Computed values

[PBE+D3(BJ)] SnGeO4 in I-4m2, +2.4% uniaxial strain along [001], other dimensions held (remark: without LO-TO splitting): highest optical phonon frequency at Γ = 741 cm^-1